* Ti-substituted Pca2₁ Hf0.5Zr0.5O2, 6.25% of cation sites, biaxially strained (+1%) (111) film, one Hf15Zr15Ti2O64 special quasi-random supercell, monodomain state, direction 1 the long axis and direction 3 the polar axis, with P measured from fluorite: GGA-PBEsol (remark: not checked against measurements) piezoelectric tensor element e33 -1.89 C/m², piezoelectric tensor element e31 -3.04 C/m², piezoelectric tensor element e32 -2.24 C/m², piezoelectric tensor element e15 -0.57 C/m², piezoelectric tensor element e24 0.62 C/m²
* c-Si, Co_Si, charge 0, spin 1/2, about C3v symmetry, nucleus: Si with 4 Si at 2.35 to 2.36 Å, 5.91 Å from the atom with the most spin, mean of 3 alike: HSE (remark: not fully relaxed; may be spin-contaminated; the isotropic part lacks core polarization) weakest principal silicon-29 hyperfine coupling -11.0 MHz, ²⁹Si principal hyperfine coupling constant (intermediate in magnitude) -11.5 MHz, largest-magnitude principal value of the ²⁹Si hyperfine tensor -16.7 MHz
* gaseous Ru(CO)3(N2)⁺, doublet, cation of: tricarbonyl(dinitrogen)ruthenium: ωB97X-D3(BJ) Hirshfeld spin population on the dinitrogen ligand 0.01
* single W atom on suspended graphene with a hexavacancy (one C6 ring missing) whose 6 rim atoms are each saturated with one H, at its adsorption site: r²SCAN+rVV10 (remark: this method missed its lab check) out-of-plane distance from the center plane of the sheet 1.61 Å
* the reaction chain-C6* → CCCC* + C2* on Al-terminated Al3Ti(110), chain-C6: a chain of bare carbon atoms: optB88-vdW//rev-vdW-DF2 (remark: the same calculation in rev-vdW-DF2 missed its lab check) forward activation barrier from the adsorbed reactant 0.94 eV
* amorphous Ga2O3, O atom (neighbours Ga at 1.86 Å (which has 4 O), Ga at 1.87 Å (4 O), Ga at 1.89 Å (5 O)), pristine structure from quench run 1, 1 eV line broadening, absolute energy scale set by the measured peak of ZnO: r²SCAN with half a core hole (remark: not checked against measurements; a learned potential made the glass) oxygen K-edge photoabsorption cross section at peak 1 of 3 1.36 Mb, oxygen K-edge photoabsorption cross section at peak 2 of 3 0.92 Mb, O K-edge absorption cross section at the 3rd of 3 peaks 0.53 Mb
* BP in F-43m, extrinsic-type stacking fault on the (111) plane: r²SCAN (remark: not checked against measurements) fault energy per unit area 44.9 mJ/m², unrelaxed fault energy 59.1 mJ/m²
* OH-terminated amorphous HfO2 (6.7 OH nm⁻²), O atom (bonded to 2 H, and to Hf of the surface; donating an H bond to O) of intact adsorbed H2O, surface concentration Γ = 0.84 nm⁻²: r²SCAN ΔSCF on r²SCAN+rVV10 geometries (remark: its lab check passed, but had no case like this; one small patch, and a learned potential made the glass) oxygen 1s ionisation energy referred to the adsorbate-free surface's vacuum level after calibration against a single measured line 537.86 eV, O 1s BE shift from the substrate signal 3.52 eV, initial-state contribution to the O 1s core-level shift relative to the substrate peak 1.62 eV, final-state (screening) contribution to the O 1s binding energy shift from the substrate line 1.90 eV
* adsorbed Si2H6 on amorphous SiO2 at an OH coverage of 4.1 groups per nm², adsorbed as the whole molecule, 0.69 per square nanometre: ωB97M-V//r²SCAN+rVV10 (remark: the same calculation in r2SCAN+rVV10 missed its lab check; one small patch, and a learned potential made the glass; the surface is metastable, as it has a lower form) adsorption energy E_ads (negative = exothermic) -0.56 eV
* interstitial boron at the (221)[1-10] Σ9 symmetric tilt grain boundary of CsCl-type NiAl, areal solute density 1/0.74 nm⁻²: GGA-PBEsol (remark: not checked against measurements; the cut leaves faces that lie above the crystal's plain ones) Rice-Wang ΔW_sep per solute, most favorable free-surface site on either side of the fracture (< 0 embrittling) -2.09 eV
* antipolar o-Hf0.5Zr0.5O2 (Pbca) with Ce substituted at 12.5% of the cation sites, cell and ions relaxed to zero stress, single Hf14Zr14Ce4O64 SQS cell: r²SCAN smallest of the three pseudocubic lattice parameters 5.086 Å, length of the middle pseudocubic axis 5.135 Å, long-axis lattice parameter of the pseudocubic cell 5.286 Å
* divacancy formed by removing two neighbouring S atoms from the same plane of a free-standing 2H-MoS2 monolayer: r²SCAN+rVV10 + spin-orbit coupling (remark: such values missed their lab check) acceptor ionization energy (0/-1) 1.40 eV, charge-state transition level (0/-1) under the CBM 0.33 eV, ε(0/-1) vs. vacuum -4.72 eV, charge-state transition level (-1/-2) referenced to the VBM 2.31 eV, charge-state transition level (-1/-2) under the CBM -0.58 eV, ε(-1/-2) vs. vacuum -3.81 eV
* Al2O3-covered Al0.25Ga0.75N(0001), O atom (bonded to 3 Al at 1.76 to 1.86 Å; 3.2 Å from the defect's centre; 5.2 Å into the amorphous Al2O3 from the interface at the Ga face (0001) of Al0.25Ga0.75N) at an O vacancy (charge +2; 3.9 Å into the amorphous Al2O3 from the interface at the N face (000-1) of Al0.25Ga0.75N) in a stack: HSE06 ΔSCF (remark: atoms' shifts narrowly missed their lab check; one small model of the interface; the glass has partly ordered; includes a wider rearrangement of the stack; atoms move off their sites) O 1s core-electron binding energy shift (ΔCEBE), zeroed at the interior average of the amorphous Al2O3 film without the defect 1.18 eV
* amorphous Si3N4 with surface densities of 4.3 NH2 and 4.3 NH per nm², reaction N-H* + Hf(NMe2)4 → N-Hf(NMe2)3* + HNMe2 (Hf(NMe2)4 = tetrakis(dimethylamido)hafnium) at a full inhibitor layer of 2,2,6,6-tetramethyl-3,5-heptanedione (enol) (bound by Hthd + NH2* → C11H19O2* + NH3; 1.7 per nm²), less one molecule per cell,, 1.16 nm² slab cell, gas phase at 10 Pa: transition-state theory on rev-vdW-DF2//r²SCAN+rVV10 (remark: not checked against measurements; its edge-sharing tetrahedra may be unusually reactive; one patch of a glass that a learned potential made; the reference layer relaxed to a lower form; the slab has a lower form; with estimated vibrations) Arrhenius activation energy of the reaction from the adsorbed state at 250 °C 1.16 eV, common logarithm of the forward reaction rate coefficient (per second, from the adsorbed state) at 250 °C -3.8, log10 of the reverse rate constant in s⁻¹ at 250 °C 4.2, log10 of the probability of reaction per gas-surface collision at 250 °C -15.0
* amorphous InGaZnO4 quenched at 270 K/ps, O atom (bonded to 1 In, 1 Ga and 1 Zn; to 1 In, 1 Ga and 2 Zn without the defect; 3.70 Å from the defect) at interstitial H (charge -1; as H on metal; nearest metals Zn at 1.6 Å, Zn at 2.0 Å, In at 2.7 Å, Ga at 2.8 Å and Zn at 3.1 Å): r²SCAN (remark: such values missed their lab check; a learned potential made the glass; usually not the lowest form at this charge; includes a lasting rearrangement of the glass) ¹⁷O quadrupolar coupling constant C_Q 4.00 MHz, quadrupole asymmetry parameter η 0.46
* bond scission in a free Co(SiH3)(CO)4 molecule to form Co(SiH3)(CO)3 and CO: ωB97M-V//ωB97X-D3(BJ) (remark: not checked against measurements) bond dissociation energy (BDE) at 0 K 1.39 eV
* reaction Rh(cod)(Cp)* + O* → Rh(cod)* + cyclo[CH(O)CHCHCHCH]* on Rh(111) precovered with 7.6 O per nm², 1.57 nm² cell, cod: 1,5-cyclooctadiene: rev-vdW-DF2 (remark: this method missed its lab check on clean surfaces' barriers; the layer rearranges into a higher form than its reference, and a lower one may exist; the barrier may be too high, as the path starts above the reactants' lowest state; the search may have missed a lower arrangement of the layer; the barrier may be too low, as DFT didn't follow the whole path; the path may rise further; only an estimate, as no saddle converged) energy barrier measured from the isolated adsorbed reactants 1.80 eV
* amorphous In-Ga-Zn-O (In:Ga:Zn = 4:1:1), O atom (of a hydroxyl; neighbours In at 2.19 Å (which has 6 O), In at 2.20 Å (6 O); H at 0.983 Å; 0.98 Å from the defect) at interstitial H (charge +1; as a hydroxyl; nearest metals In at 2.4 Å, In at 2.8 Å, In at 2.8 Å, In at 2.9 Å and Ga at 3.0 Å): HSE06 on r²SCAN geometries (remark: such values missed their lab check; a learned potential made the glass; the sign means little, as η is near 1) ¹⁷O quadrupolar coupling constant C_Q 4.93 MHz, quadrupole asymmetry parameter η 0.88
* bare WC(0001), ending in W versus amorphous SiO2 with 4.1 OH per nm², initial uptake of MoCl5 with no inhibitor, under 10 Pa of precursor: transition-state theory on optB88-vdW//r²SCAN+rVV10 (no better than guessing on published processes) (remark: r2SCAN+rVV10 missed its lab check on sticking probabilities; first steps on ideal surfaces, not a film's selectivity; one patch of a glass that a learned potential made; the slab has a lower form; this approach missed its lab check on selectivity; uptake on SiO2 may be too low; uptake on WC(0001) may be too high) log₁₀(r(WC(0001))/r(SiO2)), T = 250 °C 0.0, log₁₀(r(WC(0001))/r(SiO2)), T = 400 °C 0.4, log₁₀(r(WC(0001))/r(SiO2)), T = 550 °C 1
* CdI2-type VI2: RPBE//rev-vdW-DF2 (remark: open d shells are described poorly without a U; only collinear orders in a small cell were searched) net moment m per formula unit 0.00 Bohr magnetons, maximum local magnetic moment 2.69 Bohr magnetons
* gas-phase dissociation Si(OMe)3 → Si(OMe)2 + OCH3: B2GP-PLYP-D3(BJ)//ωB97X-D3(BJ) (remark: not checked against measurements) bond dissociation energy (BDE) at 0 K 2.84 eV
* gas-phase reaction SeH(NCO) → Se + HNCO: r²SCAN-D4//PBE0-D3(BJ) (remark: not checked against measurements) 298 K reaction enthalpy 101.1 kJ mol⁻¹
* Si-substituted Pca2₁ Hf0.5Zr0.5O2, 6.25% of cation sites, (001) epitaxial film, biaxial strain of -3%, alloy modelled by one Hf15Zr15Si2O64 SQS, spatially uniform switching by oxygen transit through the metal planes, via Pbcm: GGA-PBEsol (remark: not checked against measurements) polarization reversal barrier 131.4 meV per formula unit, energy difference between the reversed and initial states at fixed dopant positions 10.4 meV per formula unit, half the switched polarization along c 73.0 μC/cm2
* GaN(10-10), with one OH on each top Ga and one H on each top N, etch step *NH + HF(g) → F (on 1 H) + *NH-H (HF splitting its H-F bond), 0.99 nm² cell: r²SCAN+rVV10 (remark: the path only exchanges a proton, and ends with the molecule whole) N-H distance at the transition state (a bond that the reaction forms) 2.21 Å, scissile F–H bond length in the transition structure 0.95 Å, lower bound on the magnitude of the TS imaginary frequency 397 1/cm